crystal  space group  case  functional  remark  result
AgCuAl6  Fm-3m  -  r²SCAN  -  a 7.937 Å; crystallographic density Dx 4.428 g/cm³; average nearest-neighbour interatomic distance 2.806 Å
IrS₂  P4₂/mnm, tetragonal  -  rSCAN  -  mean density of states in a window of roughly ±0.2 eV centred on EF 0.873 states/eV per atom
HfSe₂Te₂Ti  P3m1, trigonal  on the lattice of HfZrSe2Te2  rVV10  -  lowest zone-center optical phonon frequency (negative if imaginary) 18.57 1/cm
CoGeSn  F-43m, cubic  -  PBEsol  without LO-TO splitting  highest phonon wavenumber at q = 0 (without LO–TO splitting) 205 1/cm